{"compound": "β-Si₃N₄(0001) with surface densities of 6.0 nm⁻² for NH₂ and 6.0 nm⁻² for NH", "system": "band of the rock of NH2 bonded to Si (mixed with the bend of NH bonded to two Si; 7 modes per cell) at the reacting site before the step N-MoF5* + NH3 → N-MoF4(NH2)* + HF (earlier: MoF6 binds at N-H and loses F as HF; one surface proton had also moved), 1.5 nm² surface cell", "method": "r2SCAN+rVV10", "remark": "such values missed their lab check in r2SCAN+rVV10; less sure, as it couples to atoms that were held", "harmonic wavenumber (intensity-weighted mean) [cm-1]": 842, "harmonic wavenumber with D in place of H [cm-1]": 666}
{"compound": "amorphous In-Ga mixed oxide with a molar In-to-Ga ratio of 3:1", "system": "O atom (bonded to 3 In at 2.04 to 2.08 Å), melt-quench model no. 2, without defects", "method": "LAK on r2SCAN geometries", "remark": "such values missed their lab check; a learned potential made the glass", "quadrupole coupling C_Q of ¹⁷O [MHz]": 4.50}
{"compound": "an adlayer of CN on Al/Co-terminated CoAl(110)", "system": "0.91 nm² cell", "method": "rev-vdW-DF2", "remark": "at best metastable in rev-vdW-DF2", "work function (8.8 per nm²) [eV]": 7.00, "mean Bader charge per adsorbate (8.8 per nm²) [e]": -0.98}
{"compound": "a-HfO₂/a-Al₂O₃ stack", "system": "Hf atom (bonded to 7 O at 1.99 to 2.62 Å; 0.3 Å into the amorphous HfO2 from the interface) in a stack", "method": "HSE06 ΔSCF", "remark": "atoms' shifts narrowly missed their lab check; one small model of the interface; the frozen core made Hf's shifts 21% too large in test molecules", "core-level Hf 4f binding-energy shift (relative to the mean line inside the amorphous HfO2) [eV]": 0.63}
{"compound": "single Ru atom adsorbed at an A-type, square-microfaceted step of Rh(111)", "method": "DFT (PBEsol)", "remark": "the same calculation in r2SCAN+rVV10 missed its lab check on metal adatoms; functionals disagree on its spin", "adsorption energy at the step's foot, from the free atom (negative if bound) [eV]": -6.763}
{"compound": "amorphous Ga2O3", "system": "O atom (bonded to 3 Ga; 3.18 Å from the defect) at an O vacancy holding one H (charge -1; as H on metal; the missing O was bonded to 3 Ga; nearest metals Ga at 1.3 Å, Ga at 1.6 Å, Ga at 2.6 Å, Ga at 3.5 Å and Ga at 3.5 Å)", "method": "r2SCAN meta-GGA", "remark": "such values missed their lab check; a learned potential made the glass; metals trap two of the electrons, and in HSE06 such forms are almost never as stable as charge +1; the sign means little, as η is near 1", "quadrupole coupling C_Q of ¹⁷O [MHz]": 5.13, "field-gradient asymmetry η": 0.96}
{"compound": "clean Si(001)-(2×1) surface", "system": "neutral N atom on Si's site, 2.36 nm² supercell", "method": "rev-vdW-DF2//r2SCAN+rVV10", "remark": "r2SCAN+rVV10 missed its lab check; includes a rearrangement of the surface", "segregation energy from the ninth atomic layer to the top atomic layer (negative if favourable) [eV]": -2.18, "segregation energy from the ninth atomic layer to the third atomic layer (between the dimer rows) (negative if favourable) [eV]": 0.07, "segregation energy from the ninth atomic layer to the third atomic layer (under a dimer row) (negative if favourable) [eV]": -1.41, "segregation energy from the ninth atomic layer to the fourth atomic layer (between the dimer rows) (negative if favourable) [eV]": 0.03, "segregation energy from the ninth atomic layer to the fourth atomic layer (under a dimer row) (negative if favourable) [eV]": -1.41, "segregation energy from the ninth atomic layer to the sixth atomic layer (negative if favourable) [eV]": -0.11}
{"compound": "isolated slab with 16 metal-atom layers built from bulk P42/nmc Hf₀.₅Zr₀.₅O₂ in the (112) orientation", "system": "orientation given in the axes of a 3.6 × 3.6 × 5.2 Å cell, Hf planes alternating with Zr planes, both faces clean", "method": "r2SCAN+rVV10", "remark": "not checked against measurements; it may have no barrier to the lower form; only metastable", "mean cation Bader charge in cation layer 1 (counted from the surface, mean of both faces) [e]": 2.60, "mean cation Bader charge in cation layer 2 (counted from the surface, mean of both faces) [e]": 2.64, "mean cation Bader charge in cation layer 3 (counted from the surface, mean of both faces) [e]": 2.68, "mean cation Bader charge in cation layer 4 (counted from the surface, mean of both faces) [e]": 2.67, "mean cation Bader charge in cation layer 5 (counted from the surface, mean of both faces) [e]": 2.68, "mean cation Bader charge in cation layer 6 (counted from the surface, mean of both faces) [e]": 2.68}
{"compound": "gaseous Lu(OH)3", "system": "name: trihydroxolutetium", "method": "ωB97M-V without VV10//ωB97X-D3(BJ)", "remark": "not checked against measurements", "mean static electronic polarizability [Å³]": 7.02}
{"compound": "MoO₂Cl₂(ads) → MoO₂Cl(ads) + Cl(ads) on Mo(110) at an O precoverage of 6.2 nm⁻²", "system": "supercell area of 1.12 nm²", "method": "RPBE//rev-vdW-DF2", "remark": "the layer rearranges into a higher form than its reference, and a lower one may exist; an adsorbed state may be short-lived; it may split as it lands; no saddle, and the path may rise further; the top lies below the separated reactants or products", "energy of the proposed path's top above the adsorbed reactant [eV]": -0.12}
{"compound": "amorphous InGaZnO4 of low density (5.53 g/cm³)", "system": "O atom (bonded to 1 In and 2 Ga; 3.44 Å from the defect) at an O vacancy holding one H (charge +1; as H on metal; the missing O was bonded to 1 Ga and 2 Zn; nearest metals Ga at 1.7 Å, Zn at 2.0 Å, Ga at 3.0 Å, Zn at 3.1 Å and Ga at 3.7 Å)", "method": "r2SCAN meta-GGA", "remark": "such values missed their lab check; a learned potential made the glass", "quadrupole coupling C_Q of ¹⁷O [MHz]": 5.51, "field-gradient asymmetry η": 0.14}
{"compound": "monoclinic HfO2", "space_group": "P21/c", "system": "interstitial Ag, in the lowest form on its migration path", "method": "DFT (PBEsol)", "remark": "a rival form or path lies close; the supercell may bias an open shell's anisotropy; not checked against measurements", "lowest principal value of the elastic dipole (positive if it expands the crystal) (charge +2, Fermi level at the valence band top) [eV]": 5.9, "middle principal value of the elastic dipole (positive if it expands the crystal) (charge +2, Fermi level at the valence band top) [eV]": 15.4, "highest principal value of the elastic dipole (positive if it expands the crystal) (charge +2, Fermi level at the valence band top) [eV]": 18.5}
{"compound": "clean (111) surface of copper", "system": "reaction Hf(NMe2)4 → C8H23HfN4* + H* (by C-H scission; Hf(NMe2)4 = tetrakis(dimethylamido)hafnium) at a full inhibitor layer of methanethiol (bound by MeSH → CH3S* + ½ H2; 6.1 per nm²), A = 1.48 nm², P = 10 Pa", "method": "transition-state theory on optB88-vdW//r2SCAN+rVV10", "remark": "not checked against measurements; an unconfirmed saddle; assumes that the H is carried off; other bonds change too; the inhibitors move aside, over an unknown barrier; with estimated vibrations", "log10 of the net rate per site in s⁻¹, ignoring competing reactions (150 °C)": -18.6, "log10 of the net rate per site in s⁻¹, ignoring competing reactions (250 °C)": -16.1, "log10 of the net rate per site in s⁻¹, ignoring competing reactions (350 °C)": -14.3}
{"compound": "V_Ti at the Si-terminated (110) surface of FeB-type TiSi", "system": "lowest-energy surface reconstruction found within the (1×1) cell", "method": "DFT (PBEsol)", "remark": "not checked against measurements; uses lower magnetic states in which it wasn't relaxed; this form of the face wouldn't be stable in equilibrium", "effective formation energy (against the bulk, stoichiometric crystal at 300 °C) [eV]": 0.80}
{"compound": "Si2N2O", "space_group": "Cmc21", "system": "vacancy of O next to a vacancy of Si, charge 0, spin 1, about C1 symmetry, nucleus: Si with 1 O at 1.64 Å and 3 N at 1.71 to 1.74 Å, 4.55 Å from the atom with the most spin", "method": "r2SCAN on HSE06 geometries", "remark": "the ground state is unsure; the isotropic part lacks core polarization", "isotropic ²⁹Si hyperfine coupling a [MHz]": 8.50, "axial ²⁹Si hyperfine coupling b (A∥ = a + 2b) [MHz]": -0.98}
{"compound": "one Ru atom on free-standing monolayer 1H-WSe2 with one W vacancy", "system": "where it lands from below", "method": "r2SCAN+rVV10", "Bader charge of Ru [e]": 0.31, "Hirshfeld moment of Ru [μB]": 0.08, "net spin moment [μB]": 2, "shortest Ru-Se distance [Å]": 2.28}
{"compound": "clean (0001) surface of ruthenium", "system": "reaction [C4H9N]H* + HfCp(NMe2)3 → [C4H9N]Hf(C5H5)(NMe2)2* + HNMe2 (HfCp(NMe2)3 = (cyclopentadienyl)tris(dimethylamido)hafnium) at a full inhibitor layer of butylamine (bound by BuNH2 → C4H10N* + ½ H2; 2.5 per nm²), surface cell area 1.57 nm²", "method": "rev-vdW-DF2//r2SCAN+rVV10", "remark": "not checked against measurements; an unconfirmed saddle", "transition-state energy (relative to the separated reactants) [eV]": 0.66, "activation barrier (from the adsorbed state) [eV]": 1.39}
{"compound": "W₃CoB₃", "space_group": "Cmcm, #63", "system": "crystal structure from r²SCAN, cell edges a, b, c in order of increasing length", "method": "DFT (PBEsol)", "ballistic conductance per area (across the (111) plane) [×10¹⁵ S/m²]": 0.437}
{"compound": "InP", "space_group": "F-43m, #216", "system": "stretched along [111] with all other stress components relaxed to a constant 8 GPa hydrostatic pressure, stress and strain in excess of their hydrostatic values", "method": "r2SCAN meta-GGA", "transverse strain (along [1-10], at 27.5% tensile strain) [%]": -5.0, "transverse strain (along [1-10], at 30% tensile strain) [%]": -3.9}
{"compound": "amorphous SiOₓ with x = 1.75 (modelled as Si40O70)", "system": "reaction Si-O + NH3 → Si-NH2 + H-O of one molecule with one Si-O bond, mean over 3 typical bonds", "method": "rev-vdW-DF2 on r2SCAN+rVV10 geometries", "remark": "barely checked against measurements; the glass is a bond-switching model; probably about 0.2 eV too low, to judge by coupled cluster on molecules; at some sites the attacked bond doesn't fully break; at some sites it includes the molecule's move from another atom, where it may react more easily", "activation barrier (from the molecule's lowest state beside the bond) [eV]": 2.16}
{"compound": "H2O2 adsorbed on Si(100)-(2×1), with one H on each dimer atom", "system": "coverage 0.85 per nm², reacted: split into O (on Si) and OH2 (unbound), 1 O-O and 1 O-H bonds opened and 1 O-H bond formed", "method": "ωB97M-V//r2SCAN+rVV10", "remark": "not checked against measurements; other products may be lower", "reactive adsorption energy from the gas (negative if exothermic) [eV]": -5.50}
{"compound": "an isolated pair of neutral Cd and Hg atoms", "system": "lowest electronic state found, spin-unrestricted", "method": "scalar-relativistic r2SCAN", "net number of unpaired spins (2.6 Å apart)": 0.00, "net number of unpaired spins (2.8 Å apart)": 0.00, "net number of unpaired spins (3 Å apart)": 0.00}
{"compound": "gas-phase dissociative ionization e⁻ + n-C4F9 → CF3CF2CF2CF⁺ (rearranged) + F + 2 e⁻", "system": "parent molecule: nonafluorobutyl radical", "method": "ωB97M-V//ωB97X-D3(BJ)", "remark": "not checked against measurements", "thermochemical threshold energy at 0 K [eV]": 14.16}
{"compound": "w-GaN:Lu with Lu at 8.33% of cation sites", "system": "(0001) film under +1% biaxial strain, one quasirandom Ga₄₄Lu₄N₄₈ supercell, lowest of the unconstrained polarization-reversal paths found, 48 f.u. reversed", "method": "HSE06 on r2SCAN+rVV10 geometries", "calculated band gap (at the transition state) [eV]": 2.91}
{"compound": "CCHC(CHC)CHC_ads on nickel (111)", "method": "rev-vdW-DF2", "shortest bond from adsorbate C to surface Ni [Å]": 1.83, "longest C-C bond length within the adsorbate [Å]": 1.47}
{"compound": "an isolated pair of neutral S and Y atoms", "system": "lowest electronic state found", "method": "scalar-relativistic r2SCAN", "highest occupied orbital energy (0.2 Å apart) [eV]": -2.74, "highest occupied orbital energy (0.25 Å apart) [eV]": -2.75, "highest occupied orbital energy (0.3 Å apart) [eV]": -2.64, "highest occupied orbital energy (0.35 Å apart) [eV]": -2.57, "highest occupied orbital energy (0.4 Å apart) [eV]": -2.56, "highest occupied orbital energy (0.45 Å apart) [eV]": -4.64}
{"compound": "isolated slab of 11 cation layers cleaved from bulk rutile SnO₂ (P42/mnm) along the (001) plane", "system": "clean slab", "method": "r2SCAN+rVV10", "remark": "the same calculation in HSE06 missed its lab check; the k-mesh can miss a band edge", "ionisation energy (from the bulk band edge, mean of both faces) [eV]": 6.60}
{"compound": "bare W(110)", "system": "reaction [C4H7O]* + Hf(NMe2)4 → NMe2* + [C4H7O]Hf(NMe2)3* (Hf(NMe2)4 = tetrakis(dimethylamido)hafnium) at a full inhibitor layer of butanal (bound by butanal → C4H7O* + ½ H2; 4.0 per nm²), 1.48 nm² cell", "method": "r2SCAN+rVV10", "remark": "not checked against measurements; from a constrained structure, not a true saddle", "transition-state energy (relative to the separated reactants) [eV]": 3.04, "activation barrier (from the adsorbed state) [eV]": 3.75}
{"compound": "amorphous SiO₂ surface with an OH density of 4.1 nm⁻²", "system": "reaction [C2H3O2]* + WF6 → F* + [C2H3O2]WF5 at a full inhibitor layer of acetic acid (bound by AcOH + OH* → C2H3O2* + H2O; 3.4 per nm²), surface cell area 1.45 nm²", "method": "r2SCAN+rVV10", "remark": "an unconfirmed saddle; one patch of a glass that a learned potential made; the slab has a lower form", "Bader charge of the reacting Si atom at the transition state [e]": 3.35, "Bader charge of the reacting O atom at the transition state [e]": -1.31, "Bader charge of the reacting W atom at the transition state [e]": 3.42, "Bader charge of the reacting F atom at the transition state [e]": -0.77}
{"compound": "pristine iridium (111) substrate", "system": "C atom (in C14H17Ru; bonded to 2 H and C, and to Ir of the surface) of the adsorbed product of the step Ru(EtCp)2 → C14H17Ru* + H* (Ru(EtCp)2 dissociates at a C-H bond of an ethyl's CH3), 0.98 nm⁻² coverage", "method": "r2SCAN+rVV10", "remark": "the product may have lower forms", "shortest bond length C-H [Å]": 1.09, "longest bond length C-H [Å]": 1.10, "bond length C-C [Å]": 1.53, "bond length C-Ir (to the surface) [Å]": 2.12, "height above the adsorbate-free surface's top heavy atom [Å]": 2.2}
{"compound": "an isolated pair of neutral He and Na atoms", "system": "lowest electronic state found, relative to the separate atoms", "method": "scalar-relativistic LDA", "remark": "not checked against measurements", "interaction energy (1.2 Å apart) [eV]": 4.081, "interaction energy (1.3 Å apart) [eV]": 2.648, "interaction energy (1.4 Å apart) [eV]": 1.741, "interaction energy (1.5 Å apart) [eV]": 1.168, "interaction energy (1.6 Å apart) [eV]": 0.804, "interaction energy (1.8 Å apart) [eV]": 0.423}
{"compound": "N on the O sublattice at the 180° domain boundary on (100) in polar orthorhombic Hf₀.₅Zr₀.₅O₂ (Pca2_1, No. 29)", "system": "tetragonal pattern preserved, polar layers aligned, layered cation ordering along c, charge state -1, defect at (0.25, 0.75, 0.25) in the nonpolar parent cell, 3-fold coordinated O site, one defect per 51 Å² of wall area", "method": "HSE06 on r2SCAN+rVV10 geometries", "remark": "not checked against measurements; uncorrected for its images' field, which can attract the wall", "size of its energy difference between the two domains [eV]": 0.035}